CoSi2 (Fm-3m), randomly placed interstitial C atoms, 12.1 per 100 lattice sites, begun on the site that a DFT search chose, begun with parallel moments
functional: LDA on PBEsol geometries
remark: the interstitials may not be on their most stable site; many defects may have changed form on relaxing; some light atoms bonded to each other; not fully relaxed
DOS at E_F: 0.28 states/(eV atom)

NiSi (Pnma), randomly placed S atoms on Si sites, 6.2 per 100 lattice sites, or 12% of the Si sites
functional: LDA on PBEsol geometries
DOS at E_F: 0.36 states/(eV atom)

Cu-Al compound CuAl2 (#140), freestanding 3.11-nm-thick (110)-oriented thin film, 29 atomic layers, both faces Al-terminated and cut 1.35 Å above the next Al layer, with 4.9 N atoms/nm² adsorbed in an ordered layer on the top face
functional: r²SCAN
density of states at the Fermi energy per conductor atom: 0.349 states/(eV atom)

Co (#225), unsupported nanowire of diameter 0.47 nm with its axis along [111], made, 10 atoms per repeat
functional: r2SCAN on rescaled PBEsol geometries
remark: partly reconstructed from the ideal cut; a lower magnetic state may have been missed; the density wasn't fully converged
DOS at E_F: 0.765 states/(eV atom)